First-principles data

| formula | symmetry | system | method | remark | result |
|---|---|---|---|---|---|
| Tl3OI | Pm-3m | - | GGA-PBEsol | - | formation energy -0.4 eV/atom |
| Mg2HgO3 | C2/c | - | r²SCAN | - | volumetric mass density 7.351 g cm⁻³; nearest-neighbor distance averaged over all atoms 2.111 angstrom; lattice constant a 5.604 angstrom; b-axis lattice constant 9.408 angstrom; cell length c 5.489 angstrom; cell angle beta (conventional cell) 111.9 degrees |
| ordered Cd0.25Zn0.75Se | R3m | under 3 GPa | Stillinger-Weber (force field) | - | lowest zone-center optical phonon frequency (negative if imaginary) 50.89 cm-1 |
| NaKSe | R-3m | - | r²SCAN | doubtful | hole conductivity effective mass (directional harmonic mean) 2.253 mₑ |
| MgSn2 | P-62m | same cell size and shape as MgIn2 | OFR2 | - | calculated band gap 0.0 eV |
| V2MoFe | Fm-3m | on the lattice of V2CrFe | WC | - | calculated band gap 0.0 eV |
| AsSeCl | P3m1 | +3% biaxial strain in the (0001) plane, other dimensions held | rVV10 | - | strain-induced change in total energy 13.97 meV/atom; average in-plane stress (σ_xx + σ_yy)/2 (tensile > 0) 2.840 GPa |
| BaNiBiO6 | P312 | - | GGA-PBEsol | - | magnetic moment per atom 0.1 μB/atom |